Calculated properties

Task: estimate the DFT (r2SCAN) result for a Zr substitutional on Mg in MgO (No. 225) (charge +2) (remark: such values missed their lab check, which had only other elements; the frozen core may make Mg's shifts 10 to 20% too large).
Answer: initial-state Mg 2p binding-energy shift from the perfect crystal (mean over 9 atoms 3.1 Å from the defect's centre) 0.92 eV